Computed values

compound; system; functional; calculated largest gap near EF [eV]; calculated energy of the lowest unoccupied state relative to the highest occupied state [eV]
Bi2Se2Te; sheet; HSE; 1.581; 1.581